{"formula": "amorphous SiO2/largely crystalline HfO2 with an oxide layer of 50% Ce and 50% Li", "xc": "r2SCAN with HSE06's opening", "remark": "a learned potential made the glass", "calculated slab bandgap [eV]": 2.706}
{"formula": "amorphous SiO2/largely crystalline HfO2 with an oxide layer of 75% Mg and 25% Ta", "xc": "r2SCAN with HSE06's opening", "remark": "a learned potential made the glass", "calculated slab bandgap [eV]": 4.888}
{"formula": "amorphous SiO2/largely crystalline HfO2 with an oxide layer of 75% Y and 25% Nb", "xc": "r2SCAN with HSE06's opening", "remark": "a learned potential made the glass", "calculated slab bandgap [eV]": 4.498}
{"formula": "SiO₂(amorphous)/HfO₂(largely crystalline) with a layer of 50% Lu–50% P mixed oxide", "xc": "r2SCAN with HSE06's opening", "remark": "a learned potential made the glass", "calculated slab bandgap [eV]": 4.967}
{"formula": "SiO₂(amorphous)/HfO₂(largely crystalline) with a layer of 75% Gd–25% Sr mixed oxide", "xc": "r2SCAN with HSE06's opening", "remark": "a learned potential made the glass; 4f levels left out", "calculated slab bandgap [eV]": 4.893}
{"formula": "SiO₂(amorphous)/HfO₂(largely crystalline) with a layer of 75% Sc–25% Be mixed oxide", "xc": "r2SCAN with HSE06's opening", "remark": "a learned potential made the glass", "calculated slab bandgap [eV]": 5.123}
{"formula": "SiO₂(amorphous)/HfO₂(largely crystalline) with a layer of 50% B–50% Mg mixed oxide", "xc": "r2SCAN with HSE06's opening", "remark": "a learned potential made the glass", "calculated slab bandgap [eV]": 4.921}
{"formula": "amorphous SiO2/largely crystalline HfO2 with an oxide layer of 75% Ta and 25% V", "xc": "r2SCAN with HSE06's opening", "remark": "a learned potential made the glass", "calculated slab bandgap [eV]": 3.594}
{"formula": "amorphous SiO2/largely crystalline HfO2 with an oxide layer of 75% C and 25% Lu", "xc": "r2SCAN with HSE06's opening", "remark": "a learned potential made the glass", "calculated slab bandgap [eV]": 4.866}
{"formula": "SiO₂(amorphous)/HfO₂(largely crystalline) with a layer of 75% Ba–25% Dy mixed oxide", "xc": "r2SCAN with HSE06's opening", "remark": "a learned potential made the glass; 4f levels left out", "calculated slab bandgap [eV]": 4.629}
{"formula": "SiO₂(amorphous)/HfO₂(largely crystalline) with a layer of 75% Lu–25% Be mixed oxide", "xc": "r2SCAN with HSE06's opening", "remark": "a learned potential made the glass", "calculated slab bandgap [eV]": 5.041}
{"formula": "amorphous SiO2/largely crystalline HfO2 with an oxide layer of 75% Sn and 25% Lu", "xc": "r2SCAN with HSE06's opening", "remark": "a learned potential made the glass", "calculated slab bandgap [eV]": 3.706}
{"formula": "SiO₂(amorphous)/HfO₂(largely crystalline) with a layer of TaO_x", "xc": "r2SCAN with HSE06's opening", "remark": "a learned potential made the glass", "calculated slab bandgap [eV]": 4.666}
{"formula": "SiO₂(amorphous)/HfO₂(largely crystalline) with a layer of 75% Na–25% Sn mixed oxide", "xc": "r2SCAN with HSE06's opening", "remark": "a learned potential made the glass", "calculated slab bandgap [eV]": 4.129}
{"formula": "SiO₂(amorphous)/HfO₂(largely crystalline) with a layer of 75% W–25% Ge mixed oxide", "xc": "r2SCAN with HSE06's opening", "remark": "a learned potential made the glass", "calculated slab bandgap [eV]": 3.723}
{"formula": "SiO₂(amorphous)/HfO₂(largely crystalline) with a layer of 75% Ga–25% Sn mixed oxide", "xc": "r2SCAN with HSE06's opening", "remark": "a learned potential made the glass", "calculated slab bandgap [eV]": 4.174}